Within rev-vdW-DF2//r2SCAN+rVV10, the reaction Zr* + F* + H(Me2amd)(g) → Zr(Me2amd)* + HF(g) (Me2amd = N,N'-dimethylacetamidinate) at a top Zr atom (originally bonded to 6 F) on β-ZrF4(100) surface (surface unit cell of 1.54 nm²) (remark: not checked against measurements) is found to have a reaction energy of ligand uptake of -0.18 eV.

Within RPBE//r2SCAN+rVV10, the reaction ZrCl2* + F* + HCl(g) → ZrCl3* + HF(g) at a top Zr atom (originally bonded to 6 F) on β-ZrF4(100) surface (surface unit cell of 1.54 nm²) (remark: not checked against measurements; a state may be metastable) is found to have a reaction energy of ligand uptake of 0.79 eV.

The reaction Ga(acac)2* + F* + Hacac(g) → Ga(acac)3* + HF(g) at a top Ga atom (originally bonded to 5 F) on amorphous GaF3 (1.39 nm² cell) was studied in rev-vdW-DF2//r2SCAN+rVV10 (remark: not checked against measurements; a state may be metastable; crowded by its periodic images; one site of one small amorphous model), where its reaction energy of ligand uptake equals 0.19 eV.

The reaction La* + F* + SiI4(g) → LaI* + SiFI3(g) at a top La atom (originally bonded to 9 F) on LaF3(0001) slab (surface unit cell of 1.33 nm²) was studied in HSE06-D3(BJ)//r2SCAN+rVV10 (remark: not checked against measurements), where its reaction energy of ligand uptake equals -0.80 eV.